Computed values

## Si₅C₃, nanosheet
PBE results
mean distance to the nearest neighbour: 1.862 Å
height between the outermost atoms: 0.000 Å
lattice constant a: 6.596 Å
mean distance from C to its 3 nearest neighbours: 1.840 Å
mean distance from Si to its 3 nearest neighbours: 1.951 Å

## Ti3Pt3Ge2Si (space group P3m1)
PBE results
bulk modulus: 156 GPa

## rock-salt AlN
PBE+D3(BJ) results
calculated band gap: 4.6 eV
experiment: AlN (hexagonal, P63mc): band gap 6.28 eV (0 K)

## cubic ScNi₂ (space group No. 227), neutral point defect V_Ni, 24 atoms per supercell
r2SCAN results
mean outward shift of the defect site's first shell of neighbours: -0.020 Å
largest shift of a host atom: 0.022 Å

## hexagonal SnGe (space group No. 186)
PBEsol results
density of states within about 0.2 eV of the Fermi level: 0.039 states/eV per atom

## cubic NaLi₃F₄ (space group No. 221)
PBE results
volume: 10 Å³ per atom

## orthorhombic V₂RuCoSi₂ (space group No. 31), (100) surface, thickness t = 3.7 Å
RPBE results
density of states within about 0.2 eV of the Fermi level: 1.018 states/eV per atom

## orthorhombic Cs₂PbSnBr₃Cl₃ (space group No. 65)
PBE results
formation energy: -1.5 eV per atom